First-principles data

formula & space group & method & result \\
\hline
Mn3Ni5 & Cmmm & DFT-r2SCAN & mean Bader basin volume (Mn) 10.6 Å³; mean Bader basin volume (Ni) 12.0 Å³ \\
Pb(OH)I & Pnma, no. 62 & DFT-r2SCAN & mean Bader basin volume (Pb) 24.7 Å³; mean Bader basin volume (O) 15.3 Å³; mean Bader basin volume (H) 2.9 Å³; mean Bader basin volume (I) 45.5 Å³ \\
NH4V(NH3)O(PO4) & P21, no. 4 & r2SCAN+U+rVV10 & mean Bader basin volume (V) 7.8 Å³; mean Bader basin volume (P) 2.8 Å³; mean Bader basin volume (O) 15.8 Å³; mean Bader basin volume (N) 14.3 Å³; mean Bader basin volume (H) 2.6 Å³ \\
FePd8In2 & Immm, no. 71 & DFT-r2SCAN & mean Bader basin volume (Fe) 11.0 Å³; mean Bader basin volume (Pd) 17.1 Å³; mean Bader basin volume (In) 16.1 Å³ \\
BaSrCa2 & Cm, no. 8 & DFT-r2SCAN & mean Bader basin volume (Ba) 47.2 Å³; mean Bader basin volume (Sr) 40.2 Å³; mean Bader basin volume (Ca) 59.5 Å³ \\
Eu3Sb5O12 & I-43m, no. 217 & DFT-r2SCAN & mean Bader basin volume (Eu) 15.0 Å³; mean Bader basin volume (Sb) 22.0 Å³; mean Bader basin volume (O) 14.1 Å³ \\
Y3S4 & C2/m & DFT-r2SCAN & mean Bader basin volume (Y) 14.8 Å³; mean Bader basin volume (S) 31.5 Å³ \\
Ag5Al2 & P-1 & DFT-r2SCAN & mean Bader basin volume (Ag) 18.5 Å³; mean Bader basin volume (Al) 11.8 Å³ \\